Calculated properties

We ran r2SCAN molecular dynamics on the magnesium recoil atom in MgO (magnesium oxide) (space group #225) (bonded to 6 O, 184-atom cell at 0 K, kicked along [-1 -0.88 -0.23], 42° from pointing at a bonded neighbour, on a line that passes 0.6 Å from the Mg atom 2.9 Å ahead, one trajectory after a recoil of 74 eV) and found that its recoil atom kinetic energy after 386.51 fs is 0.02 eV.